DFT (r2SCAN) run on SiC (F-43m), interstitial O at the Si core of the 90° Shockley partial, Burgers vector 1/6⟨112⟩, line along ⟨110⟩, glide plane (111), core structure: glide set, with the double-period reconstruction, one defect per 12.3 Å of line finished: distance from O to its nearest atom (at the core, charge 0) = 1.58 Å, Löwdin charge of O (at the core, charge 0) = -0.82 e, distance of its best site from the core's centre (charge 0) = 1.1 Å, excess Voronoi volume of its best site in the clean core (charge 0) = 6.3 %